{"compound": "a free-standing (011) film of 8 cation layers cut from polar orthorhombic (Pca21) HfO2", "system": "polar axis c, 1×2 cell, with 3 × (OH⁻ added on the positive face and H⁺ added on the negative face) per 74 Å² cell", "method": "r2SCAN+rVV10", "remark": "not checked against measurements; it may have no barrier to the lower form; sensitive to the arrangement of H; only metastable", "electron potential energy in vacuum outside the positive polar surface minus that outside the negative one [eV]": 0.16}
{"compound": "breaking of the Si-O bond in a cluster model of SiO2, Si(OH)F2-OSiH3, on reaction with HF in the aqueous phase", "system": "1 extra explicit H2O, 1 M etchant, associative mechanism", "method": "PBE0-D3(BJ)/SMD//B3LYP-D4", "remark": "this method missed its lab check", "ΔG(separated reactants → reactant complex) at 25 °C [kJ/mol]": 19.9, "ΔG‡(TS1) vs. separated reactants (Si–F formation + H transfer, 25 °C) [kJ/mol]": 44.1, "G_rel of the 1st intermediate (adduct, T = 25 °C, referenced to separated reactants) [kJ/mol]": 43.2, "Gibbs free energy of the second transition state (H transfer) relative to the separated reactants at 25 °C [kJ/mol]": 48.8, "relative Gibbs energy of the adduct INT2 (25 °C, separated reactants as zero) [kJ/mol]": 15.5, "G_rel of the 3rd TS (2 H transfers, T = 25 °C, separated reactants as reference) [kJ/mol]": 52.5}
{"compound": "4H-SiC(000-1), with one H on each top C atom", "system": "etch step (*Si)3CH + I(g) → (*Si)3C• + HI(g) (I• taking H), 0.98 nm² cell", "method": "RPBE//r2SCAN+rVV10", "remark": "not checked against measurements; on the hexagonally stacked one of this polytype's two terraces; the gas has taken charge in one state, which semilocal DFT tends to put too low; without the halogen atom's spin-orbit coupling", "pre-reaction adsorption energy, negative for a bound state [eV]": -0.50}
{"compound": "cubic Y2O3", "space_group": "Ia-3, cubic", "system": "silicon-on-yttrium substitution, Y site type: 6 × O at mean 2.28 Å, spin polarization 1 μB at q = 0 and 0 μB at q = -1, metastable minimum used for q = 0", "method": "r2SCAN", "remark": "it has rearranged away from the named sites; one charge is never the lowest (negative U); such energies were too low in their lab check", "vertical emission energy for radiative electron capture at charge state 0 [eV]": 0.23, "vertical photoionization energy for electron emission from charge state -1 [eV]": 2.99}
{"compound": "cubic Cu", "space_group": "Fm-3m, cubic", "system": "unsupported (110) film with a thickness of 1.14 nm, made, 9 atomic layers thick, top surface covered by an ordered nitrogen overlayer at 5.5 atoms nm⁻²", "method": "r2SCAN", "remark": "the adsorbed layer is unstable against desorbing as molecules", "vertical distance of nitrogen above the slab's uppermost atom [Å]": 0.23, "minimum distance between adsorbed N and its nearest Cu neighbor [Å]": 1.85}
{"compound": "TiN(111), with a full layer of NH in the places of the next N", "system": "reaction N-H* + SiH2(NEt2)2 → N-SiH2(NEt2)* + HNEt2 (first ligand exchange), 0.93 nm² cell", "method": "rev-vdW-DF2//r2SCAN+rVV10", "remark": "r2SCAN+rVV10 missed its lab check on barriers; a higher saddle may lie on the way; crowded by its periodic images; the by-product is still bonded", "reverse barrier height with respect to the products in their adsorbed state [eV]": 0.14}
{"compound": "gas-phase reaction between Ga(C2H5)3 and NH2 yielding Ga(CH3CH)(C2H5)2 and NH3 by abstraction", "method": "transition-state theory with Eckart tunneling on r2SCAN-D4//ωB97X-D3(BJ)", "remark": "overstated, as the saddle lies below the reactants", "decadic logarithm of the reaction rate constant in cm³ per molecule per second at 100 °C in the high-pressure limit": -9.4, "decadic logarithm of the reaction rate constant in cm³ per molecule per second at 200 °C in the high-pressure limit": -9.9, "decadic logarithm of the reaction rate constant in cm³ per molecule per second at 300 °C in the high-pressure limit": -10.4, "decadic logarithm of the reaction rate constant in cm³ per molecule per second at 400 °C in the high-pressure limit": -10.7}
{"compound": "trivalent Si center back-bonded to two Si atoms and one O atom near the Si(001)/HfO2 interface", "system": "0.4 Å into the Si from interface 1, the upper (001) face of Si against HfO2, total charge 0, reaction: Si-F + H2O → Si-OH + HF", "method": "RPBE", "remark": "one path at one site in one model; an end point may not be fully relaxed; more than one step, with one saddle converged; not checked against measurements", "relative energy of the transition structure (zero: neutral passivated defect alone + gaseous H2O) [eV]": 1.46}
{"compound": "CH2CHCH(CH2)O* + O* → CH2CCH(CH2)O* + OH* on Ir(100)", "method": "r2SCAN+rVV10//rev-vdW-DF2", "remark": "not checked against measurements", "energy of reaction with all species adsorbed separately [eV]": -0.15}
{"compound": "adsorbed F atom on PtSi(011) with Si termination", "system": "axes b < a < c, the most weakly bound atom of an adsorbed layer of 10.1 F atoms/nm² (8 per cell), with the others left on the surface, most stable site", "method": "rev-vdW-DF2", "remark": "the layer reconstructs the surface, and other reconstructions may be lower; metastable, as a structure with a displaced host atom lies lower", "magnitude of the largest host-atom displacement from all F in the simulation cell [Å]": 2.04, "host deformation energy E_def (per cell, all F atoms combined) [eV]": 2.86}
{"compound": "amorphous ternary oxide containing indium and zinc in a mole ratio of 1 to 1", "system": "In atom (bonded to 5 O; 3.43 Å from the defect) at interstitial H (charge +1; as a hydroxyl; nearest metals Zn at 2.5 Å, Zn at 2.5 Å, In at 2.7 Å, In at 3.0 Å and In at 3.0 Å)", "method": "r2SCAN", "remark": "not checked against measurements; a learned potential made the glass; without the cell's charged background, about 0.2 eV higher per unit of positive charge; with the core hole its sign may differ", "ΔE_B(In 1s, initial state) with respect to the pristine-film In average [eV]": 0.04, "change in the atom's initial-state In 1s binding energy on introducing the defect [eV]": 0.01}
{"compound": "Sc,Cl-codoped polar orthorhombic Hf0.5Zr0.5O2 (Pca2₁) with Sc on 6.25% of cation sites and Cl on 3.12% of anion sites", "system": "zero pressure, single Hf15Zr15Sc2O62Cl2 SQS realization, uniform (no nucleation or domain walls) switching via Pbcm with through-plane O displacement past the cations", "method": "HSE06 on r2SCAN+rVV10 geometries", "remark": "not checked against measurements", "transition-state energy for polarization switching, relative to the initial polar state [meV per formula unit]": 151.1}
{"compound": "amorphous Ga-Zn oxide (Ga:Zn = 1:2)", "system": "Zn atom (bonded to 3 O; to 4 O without the defect; 2.55 Å from the defect) at an O vacancy holding one H (charge +1; as H on metal; the missing O was bonded to 1 Ga and 2 Zn; nearest metals Ga at 1.8 Å, Zn at 1.9 Å, Zn at 2.6 Å, Zn at 3.4 Å and Ga at 3.4 Å)", "method": "r2SCAN", "remark": "not checked against measurements; a learned potential made the glass; without the cell's charged background, about 0.2 eV higher per unit of positive charge; with the core hole its sign may differ", "ΔE_B(Zn 1s, initial state) with respect to the pristine-film Zn average [eV]": 0.93, "change in the atom's initial-state Zn 1s binding energy on introducing the defect [eV]": 1.04}
{"compound": "GaP", "system": "bromine-on-phosphorus substitution, using elemental reference phases for the atomic chemical potentials", "method": "rev-vdW-DF2 with HSE06 band edges", "remark": "not checked against measurements", "formation energy (E_F = E_g/2) [eV]": 1.85, "defect charge state q (E_F at midgap) [e]": 2}
{"compound": "gaseous VEt3(OH)", "system": "name: triethyl(hydroxo)vanadium", "method": "binary-encounter-Bethe (BEB) theory on G0W0 levels//ωB97X-D3(BJ)", "remark": "not checked against measurements", "electron-impact total ionization cross section (TICS) at 50 eV [Å²]": 24.1, "electron-impact total ionization cross section (TICS) at 70 eV [Å²]": 25.5, "electron-impact total ionization cross section (TICS) at 100 eV [Å²]": 24.8, "electron-impact total ionization cross section (TICS) at 200 eV [Å²]": 19.8, "electron-impact total ionization cross section (TICS) at 500 eV [Å²]": 11.7, "electron-impact total ionization cross section (TICS) at 1000 eV [Å²]": 7.11}
{"compound": "intermediate II of the aqueous-phase acid hydrolysis of Si–Ge in Si(OH)3–GeH3 (SiGe cluster) with H3O⁺", "system": "3 further explicit waters, etchant at 1 mol/L, associative path; at this point: with the bond broken and a new group on the center", "method": "B3LYP-D4/C-PCM", "length of the Si–Ge bond to the leaving group [Å]": 4.480}
{"compound": "α-cristobalite SiO2(101) with a single-silanol density of 4.9 nm⁻²", "system": "band of the O-H stretch of OH bonded to Si (one mode per cell) at the reacting site after the step O-HfCl3* + H → O-HfCl2* + HCl (earlier: HfCl4 binds at O-H and loses Cl as HCl), in-plane cell area of 1.6 nm²", "method": "rev-vdW-DF2", "remark": "the product may have lower forms", "average bond length for the stretching mode [Å]": 0.972}
{"compound": "diffusion of Al within the plane of the Σ3 (112)/[1-10] symmetric tilt GB of FCC Rh", "method": "RPBE", "remark": "the same calculation in r2SCAN missed its lab check", "E(substitutional Al) − E(most stable Al state there) [eV]": 0.00, "energy of the Al–vacancy pair on the Rh lattice sites above the Al ground-state configuration there [eV]": 1.39, "ΔE of the Al interstitial or interstitialcy vs. the most stable Al configuration there [eV]": 1.47}
{"compound": "cubic diamond (C)", "system": "substitutional gold dopant, charge -1, spin 1, about C3v symmetry, nucleus: C with 4 C at 1.51 to 1.55 Å, 3.99 Å from the atom with the most spin, mean of 3 alike", "method": "PBEsol on HSE06 geometries", "isotropic ¹³C hyperfine coupling constant [MHz]": 10.7, "dipolar part of the ¹³C hyperfine interaction, (A∥ − A_iso)/2 [MHz]": 1.21, "net spin within the atom's Voronoi cell [electrons]": 0.019}
{"compound": "Ni3Si", "space_group": "Pm-3m", "system": "interstitial Cl, most stable site, Cl next to 6 Ni", "method": "r2SCAN", "nearest Cl–Ni separation [Å]": 1.99, "shortest distance from Cl to any Ni site of the undistorted host lattice [Å]": 1.47}
{"compound": "F⁻-mediated splitting of SiF3-OSiH3 (SiO2 model cluster) at its Si–O bond under aqueous conditions", "system": "associative pathway, 2 additional explicit waters, etchant concentration 1 mol/L", "method": "ωB97M-V/C-PCM//B3LYP-D4", "remark": "this method missed its lab check; the change with temperature is unreliable", "log10 of the Eyring rate constant per bond (s⁻¹) at 80 °C and 1 M etchant": 5.2}
{"compound": "amorphous Ga-Zn oxide (Ga:Zn = 2:1)", "system": "O atom (bonded to 3 Ga; 3.88 Å from the defect) at an O vacancy (charge +2; the missing O was bonded to 2 Ga and 1 Zn; nearest metals Zn at 1.8 Å, Ga at 2.1 Å, Ga at 2.6 Å, Zn at 3.0 Å and Ga at 3.3 Å)", "method": "LAK on r2SCAN geometries", "remark": "such values missed their lab check; a learned potential made the glass", "electric quadrupole coupling constant C_Q of the O-17 nucleus [MHz]": 4.37}
{"compound": "cubic ordered Ga0.25Al0.75P", "space_group": "P-43m, cubic", "system": "hydrogen-on-phosphorus substitution, alloy with an ordered atomic arrangement", "method": "r2SCAN", "shortest H–Al bond length, q = 0 [Å]": 1.80, "off-center displacement of H (charge state 0) [Å]": 1.29, "shortest H–Al bond length, q = -1 [Å]": 1.70, "off-center displacement of H (charge state -1) [Å]": 1.29, "shortest H–Al bond length, q = -2 [Å]": 1.67, "off-center displacement of H (charge state -2) [Å]": 1.65}
{"compound": "SnSSe/SnS2 heterobilayer (SnSSe on top, ordered Se-Sn-S from the bottom) under interlayer sliding from AbC AcB to AbC BaC stacking", "system": "site letters run upward, cations lowercase and anions uppercase, layers constrained to equal in-plane lattice constants", "method": "optB86b-vdW", "remark": "not checked against measurements; sensitive to the choice of valence shells", "E_bind in the AbC AcB configuration [meV/Å²]": 20.41, "activation energy for interlayer sliding from AbC AcB stacking [meV per unit cell]": 20.83, "area-normalized sliding barrier from AbC AcB stacking [meV/Å²]": 1.749, "activation energy for interlayer sliding from AbC BaC stacking [meV per unit cell]": 17.83, "maximum interlayer shear stress for sliding out of AbC AcB stacking [MPa]": 414}
{"compound": "gaseous Si2HCl5", "system": "name: pentachlorodisilane", "method": "binary-encounter-Bethe (BEB) theory on G0W0 levels//ωB97X-D3(BJ)", "remark": "not checked against measurements", "rate coefficient for ionization by electron impact (Maxwell–Boltzmann distribution, k_BT_e = 2 eV) [m³/s]": 3.4e-16, "rate coefficient for ionization by electron impact (Maxwell–Boltzmann distribution, k_BT_e = 3 eV) [m³/s]": 3.6e-15, "rate coefficient for ionization by electron impact (Maxwell–Boltzmann distribution, k_BT_e = 5 eV) [m³/s]": 2.8e-14, "rate coefficient for ionization by electron impact (Maxwell–Boltzmann distribution, k_BT_e = 10 eV) [m³/s]": 1.6e-13}
{"compound": "decomposition of surface-bound Si2H6 to surface-bound SiH3SiH2 and H on Mo(321) with 7.2 coadsorbed Cl atoms per nm²", "system": "in-plane cell area 1.11 nm²", "method": "optB88-vdW//rev-vdW-DF2", "remark": "the same calculation in rev-vdW-DF2 missed its lab check on clean surfaces' barriers; the layer rearranges into a higher form than its reference, and a lower one may exist; an adsorbed state may be short-lived; it may split as it lands", "forward barrier E_a,fwd, referenced to the adsorbed reactant [eV]": 0.12}
{"compound": "pristine Cu2O (111) facet", "system": "intact adsorbed SiMe3(NMe2), coverage = 0.81/nm2", "method": "r2SCAN on r2SCAN+rVV10 geometries", "remark": "another termination may be more stable; the surface is metastable, as it has a lower form", "ΔE_vac (adsorbate-covered minus adsorbate-free surface) [eV]": -1.19}
{"compound": "ZnO", "space_group": "P63mc", "system": "wurtzite structure, in biaxial tension in (11-20), equal strains in the plane, free along its normal", "method": "r2SCAN", "volume strain ε_V at 0.8% in-plane biaxial strain [%]": 0.7, "volume strain ε_V at 2% in-plane biaxial strain [%]": 1.8, "volume strain ε_V at 4% in-plane biaxial strain [%]": 3.8, "volume strain ε_V at 6% in-plane biaxial strain [%]": 6.1, "volume strain ε_V at 8% in-plane biaxial strain [%]": 8.7, "volume strain ε_V at 10% in-plane biaxial strain [%]": 11.7}
{"compound": "monoclinic ZrO2", "space_group": "P21/c", "system": "La on Zr's site next to a vacancy of O, charge -2, spin 1/2, on the O site with 3 Zr at a mean 2.09 Å, about C1 symmetry, nucleus: O with 4 Zr at 2.11 to 2.46 Å, 2.46 Å from the atom with the most spin", "method": "PBEsol on HSE06 geometries", "isotropic part of the ¹⁷O hyperfine tensor [MHz]": -5.46, "anisotropic part b of the ¹⁷O hyperfine interaction (A∥ = a_iso + 2b) [MHz]": -1.01, "¹⁷O C_Q [MHz]": -0.96, "net spin within the atom's Voronoi cell [electrons]": 0.010}
{"compound": "amorphous phase of In-Ga-Zn-O with 3:2:1 cation stoichiometry", "system": "In atom (bonded to 5 O and 1 H; to 6 O without the defect; 1.90 Å from the defect) at interstitial H (charge -1; as H on metal; nearest metals In at 1.8 Å, In at 1.9 Å, Zn at 3.0 Å, In at 3.2 Å and Ga at 3.2 Å)", "method": "r2SCAN", "remark": "not checked against measurements; a learned potential made the glass; usually not the lowest form at this charge; includes a lasting rearrangement of the glass; without the cell's charged background, about 0.2 eV higher per unit of positive charge; with the core hole its sign may differ", "ΔE_B(In 1s, initial state) with respect to the pristine-film In average [eV]": 0.59, "change in the atom's initial-state In 1s binding energy on introducing the defect [eV]": 0.28}
{"compound": "amorphous ternary oxide containing indium and zinc in a mole ratio of 1 to 2", "system": "Zn atom (bonded to 4 O; 3.55 Å from the defect) at an O vacancy holding one H (charge -1; as H on metal; the missing O was bonded to 2 In and 2 Zn; nearest metals In at 1.9 Å, Zn at 2.1 Å, Zn at 2.1 Å, In at 2.2 Å and Zn at 3.5 Å)", "method": "r2SCAN", "remark": "not checked against measurements; a learned potential made the glass; it may ionize in a larger cell; metals trap two of the electrons, and in HSE06 such forms are almost never as stable as charge +1; without the cell's charged background, about 0.2 eV higher per unit of positive charge; with the core hole its sign may differ", "ΔE_B(Zn 1s, initial state) with respect to the pristine-film Zn average [eV]": -0.23, "change in the atom's initial-state Zn 1s binding energy on introducing the defect [eV]": 0.02}
{"compound": "bare W(110) slab", "system": "C atom (bonded to H, 2 C and Mg; one of 2 alike) of intact adsorbed MgCp2, coverage = 0.88/nm2", "method": "RPBE ΔSCF on r2SCAN+rVV10 geometries", "remark": "its lab check passed, but had no case like this; partly dissociated, with a bond stretched by over 18%", "BE(C 1s) relative to the Fermi edge with single-line experimental calibration [eV]": 284.28}